Simulation summary

Q: What does PBEsol ΔSCF on r2SCAN+rVV10 geometries give for a surface Cu atom (bonded to 9 Cu, and to Cl of the adsorbate; level with the adsorbate-free surface's top heavy atom; one of 6 alike) beside reacted Cl2 (split into 2 × Cl (on Cu)) on clean Cu(111) surface (at a coverage of 1.14/nm²) (remark: other products may be lower)?
A: The core-level Cu 2p3/2 binding energy (from the Fermi level, calibrated to one measured line) is 932.58 eV and the core-level Cu 2p3/2 binding-energy shift (relative to the substrate's own line) is -0.23 eV.